[MACE-MPA-0 (machine-learned potential)] Zn2InAl3O8 in Cm: volume per atom = 11 Å³ per atom
[PBEsol+DMFT] CoIrAg14 in Cmmm: largest long-lived d-shell local moment in the paramagnetic state = 1.885 μ_B, largest instantaneous d-shell moment m_inst = 1.956 μ_B
[PET-OMAD-S+D3(BJ) (machine-learned potential)] C18H10Cl2N2O4 in P2_1/c, at 6 GPa: minimum optical phonon frequency ω_min at the Γ point (imaginary modes negative) = 53.63 cm-1
[DFT (PBEsol)] CrPt5 in P4/mmm, -1% biaxial strain in the (001) plane: lattice strain perpendicular to the (001) planes = 1.071 %
[rMS-RPBEl] InCrGaF6 in C2 (remark: doubtful): conduction-band effective mass = 2.36 m_0
[TASK] BaAs2O4 in R-3m: calculated E_g = 3.3 eV
[DFT (PBEsol)] InGaNAs in Pmm2: volume per atom = 19 Å³ per atom
[DFT (PBEsol)] CrRh2Te4 in C2/m, -2% biaxial strain in the (100) plane: lattice parameter a = 12.89 angstrom, lattice parameter b = 3.935 angstrom, lattice constant c = 6.832 angstrom, theoretical density = 8.571 g cm⁻³, mean nearest-neighbor separation = 2.634 angstrom, shortest bond length from Rh to its first coordination sphere = 2.611 angstrom